Computed values

| Formula | Symmetry | Functional | Average volume per atom [Å³ per atom] |
|---|---|---|---|
| CsHgPO4 | Pnma | r²SCAN | 18 |
| C14H12N4O2S | P-1 | r²SCAN+rVV10 | 10 |
| Ta11Nb4B20 | Immm | r²SCAN | 10 |
| Sm3BiO7 | Cmcm | r²SCAN | 15 |